Se_P at the (110) APB in GaP (space group F-43m) (after a lateral shift from the ideal structure, charge state +1) was studied in r2SCAN (VASP) (remark: not checked against measurements), where its segregation energy at the site closest to the fault plane (negative = bound) equals 0.528 eV and its minimum segregation energy among sites near the fault, negative if attractive equals -0.008 eV.